{"formula": "CoNi3", "sg": "P4/mmm", "xc": "DFT-HSE06", "calculated band gap [eV]": 0.00}
{"formula": "BaPbLu4O8", "sg": "Amm2", "case": "biaxial ε_∥ = +3%, (001) plane", "xc": "DFT-r2SCAN", "calculated band gap [eV]": 3.26}
{"formula": "KInTe2", "sg": "I-4m2", "xc": "DFT-PBEsol", "calculated band gap [eV]": 0.49}
{"formula": "indium tantalate (InTaO4)", "sg": "Cmmm", "case": "under uniaxial strain of +1% in the [100] direction", "xc": "HLE17", "calculated band gap [eV]": 2.60}
{"formula": "AgTaW2Mo4", "sg": "P4/mmm", "xc": "HISS", "calculated band gap [eV]": 0.00}
{"formula": "YVO4", "sg": "I41/amd", "case": "-4.5% biaxial strain in the (001) plane, other dimensions held", "experimental value": "unstrained YVO4 (I41/amd): band gap 3.8 eV", "xc": "DFT-r2SCAN", "calculated band gap [eV]": 3.41}
{"formula": "Cs5AuCl4", "sg": "I4/mmm", "xc": "HISS", "calculated band gap [eV]": 3.15}
{"formula": "Pd2AgZn", "sg": "P-1", "xc": "PBEsol+DMFT", "calculated band gap [eV]": 0.00}
{"formula": "SiSSe", "sg": "Cmmm", "case": "8 GPa", "xc": "r2SCAN+D3(BJ)", "calculated band gap [eV]": 1.79}
{"formula": "GaSF", "sg": "R3m", "xc": "BLYP+D3(BJ)", "calculated band gap [eV]": 2.85}
{"formula": "InGa2Al3As4Sb2", "sg": "Cm", "case": "-3% uniaxial strain along [100]", "xc": "DFT-r2SCAN", "calculated band gap [eV]": 0.48}
{"formula": "KNaMg2Si4O10F2", "sg": "C2/m", "xc": "DFT-r2SCAN", "calculated band gap [eV]": 6.14}